{"compound": "NaLi5O6", "space_group": "R32", "method": "DFT-PBEsol", "E_form [eV/atom]": -1.32}
{"compound": "Ag3PS4", "space_group": "Pmn2_1", "system": "[010] axis strained uniaxially by -1.2%", "method": "GLLB-SC", "hole eff. mass (directional harmonic avg.) [m_0]": 0.902}
{"compound": "TiNb3Co7Pt", "space_group": "R3m", "method": "BEEF-vdW", "remark": "doubtful: it includes the strain energy of another functional's geometry", "E_form [eV/atom]": -0.16}
{"compound": "ordered Sn0.25Si0.75BiS", "space_group": "P1", "method": "rev-vdW-DF2", "E_form [eV/atom]": -0.21}
{"compound": "B19 MoRh", "system": "[100] axis strained uniaxially by +1.2%", "method": "LAK", "DOS within ~0.2 eV of EF [states/eV per atom]": 0.771, "mean magnitude of the group velocity on the Fermi surface [10⁵ m/s]": 5.331}
{"compound": "ordered Ga0.5Al1.5BN3", "space_group": "P3m1", "system": "under 5 GPa pressure", "method": "DFT-r2SCAN", "a [Å]": 2.936, "lattice parameter c [Å]": 14.36, "density [g/cc]": 3.970, "average nearest-neighbor distance [Å]": 1.715, "shortest bond length from N to its first coordination sphere [Å]": 1.508, "distance from nitrogen to the furthest atom in its first coordination sphere [Å]": 1.932}
{"compound": "Cu2GeO3", "space_group": "Cc", "method": "DFT-HSE06", "calculated min. direct gap [eV]": 1.634}
{"compound": "Cs4CdAs2", "space_group": "R-3m", "method": "BLYP+D3(BJ)", "lowest optical-branch frequency at the BZ center (negative for an imaginary mode) [cm^-1]": 24.35}
{"compound": "AuPd2CuSn2", "space_group": "P3m1", "method": "DFT-PBEsol", "volume [Å³ per atom]": 16.7}
{"compound": "BiSbOTe2", "space_group": "Cmc2_1", "method": "MACE-MPA-0+D3(BJ) (machine-learned potential)", "remark": "without LO-TO splitting", "top zone-centre optical mode [cm^-1]": 401}
{"compound": "Sr3MgFe2O9", "space_group": "P-3m1", "system": "-4.5% equibiaxial strain in (0001), other strain components zero", "method": "SOGGA11", "net magnetic moment μ [Bohr magnetons per atom]": 0.00}
{"compound": "TaNb3N4", "space_group": "P21/m", "system": "at 3 GPa", "method": "DFT-PBEsol", "calculated electronic band gap [eV]": 0.00}